Within HSE, ordered InP0.5As0.5 (P3m1) is found to have a theoretical minimum direct band gap of 0.396 eV.